Q: What does PBE0-D3(BJ) give for gaseous ZnCl(OMe)?
A: The dipole moment of the molecule, μ is 1.52 D, the E_HOMO is -7.79 eV, the computed H-L gap is 6.45 eV, the ZPVE is 111.8 kJ mol⁻¹, the standard entropy S° at 298 K is 329 J/(mol K) and the harmonic IR peak position of the most intense band is 1133 1/cm.

Task: estimate the r²SCAN result for an O atom (bonded to 2 In and 1 Zn; to 2 In and 2 Zn without the defect; 3.62 Å from the defect) at interstitial H (charge +1; as a hydroxyl; nearest metals Zn at 2.4 Å, Zn at 2.6 Å, In at 2.7 Å, Ga at 3.0 Å and In at 3.0 Å) in amorphous phase of InGaZnO4 (270 K/ps quench) (remark: such values missed their lab check; a learned potential made the glass; includes a lasting rearrangement of the glass).
Answer: C_Q (e²qQ/h) of ¹⁷O 5.01 MHz and EFG tensor asymmetry 0.37

Q: What does rev-vdW-DF2//r²SCAN+rVV10 give for the etch step (*Si)GeF3 + *Si-F → *Si + *Si + GeF4(g) (GeF4 leaving, with a neighbour's F; once the site has reacted with 2 F2) on (100)-(2×1) Si0.5Ge0.5 with one F on each dimer atom (four-coordinate germanium site, initial bond distances 1.70, 1.74 and 1.75 Å to fluorine and 2.38 Å to silicon, 1.22 nm² cell) (remark: r2SCAN+rVV10 missed its lab check on barriers; a higher saddle may lie on the way; a lower path may exist; one random arrangement of the alloy; other bonds change too; the saddle covers only a later part of the step; the saddle covers only part of the step)?
A: The reverse activation energy from an intermediate is 0.69 eV.

Q: What does r²SCAN ΔSCF give for Ti on Hf's site next to interstitial O in monoclinic HfO2 (space group P21/c) (charge +2, atom: Hf with 8 O at 2.06 to 2.70 Å, 2.7 Å from the defect) (remark: such values missed their lab check, which had only other elements; the frozen core may make Hf's shifts 10 to 20% too large)?
A: The ΔBE(Hf 4f) vs. defect-free bulk is 0.40 eV, the initial-state Hf 4f binding-energy shift with respect to the pristine crystal is 0.41 eV and the final-state relaxation contribution to the Hf 4f BE shift from the perfect-lattice value is -0.01 eV.